Calculated properties

Crystal & Space group & Case & Functional & Remark & Result \\
\hline
ordered Sn$_{0.25}$Ge$_{0.25}$Si$_{0.5}$O$_{2}$ & Immm & [100] axis strained uniaxially by -1% & r2SCAN meta-GGA & - & calculated band gap 3.42 eV \\
CSi2O6 & C2 & - & DFT-LDA & doubtful: it includes the strain energy of another functional's geometry & E$_{form}$ -2.50 eV atom⁻¹ \\
Pb3HfTi2O9 & Cmmm & at 8 GPa & r2SCAN meta-GGA & - & a 5.579 Å; lattice constant b 16.73 Å; lattice parameter c 3.968 Å; crystallographic density D$_{x}$ 9.327 g/cc; average nearest-neighbor distance 2.081 Å; smallest first-neighbour distance of titanium 1.900 Å \\
TiSe$_{2}$ & - & ultrathin sheet & SCAN & - & calculated band gap 0.00 eV \\